DFT results

According to SevenNet-0 (machine-learned potential), ordered Sn$_{0.5}$Ge$_{0.5}$O$_2$ in Cmmm, no. 65 has a lowest ω$_{opt}$(Γ) (< 0 if imaginary) of 133.0 cm-1.
According to DFT (r2SCAN), Mo$_5$NbTa$_2$ in C2/m, no. 12 has a density of electronic states g(E) within roughly 0.2 eV on either side of the Fermi level of 0.479 states/eV per atom.
According to DFT-PBEsol, La$_3$Te$_2$O in C2/m, no. 12 has a mean atomic volume of 26 Å³/atom.
According to DFT (LDA), Zr$_2$Ta in P6/mmm, no. 191 has a Debye characteristic temperature from elastic data of 226.9 K.
At the DFT (r2SCAN) level, PtPd$_3$Sc$_2$ in R-3m, no. 166 shows a heat of formation of -0.8 eV/atom.
At the DFT (r2SCAN) level, Al$_4$Cu$_2$Ag in Cmmm, no. 65 shows a mean atomic volume of 15 Å³/atom.
According to PBEsol+D3(BJ), fluorite-type SnO2 in Fm-3m (remark: doubtful: it includes the strain energy of another functional's geometry) has a total energy with respect to the Cc structure of -332.3 meV per atom.
At the OFR2 level, Sc$_2$PBi in P6$_3$/mmc, no. 194 (biaxially strained by +1.5% in the (11-20) plane, cell otherwise fixed) shows a density of electronic states g(E) within roughly 0.2 eV on either side of the Fermi level of 0.497 states/eV per atom, a total energy per atom referenced to zero strain of 5.679 meV per atom and an avg. in-plane stress (+ = tension) of 2.711 GPa.